Formula, Symmetry, Theory, Interband ε2 (3 eV), Interband ε2 (5 eV)
AgSnTeSe₄, #74, r2SCAN+rVV10, 21, 6.2
CaPd₂P, #63, DFT (r2SCAN), 7.8, 5.8
Zr2Fe, I4/mcm, DFT (r2SCAN), 15, 9.2
Na₂Sr₂Zn, #139, DFT (r2SCAN), 1.9, 2.0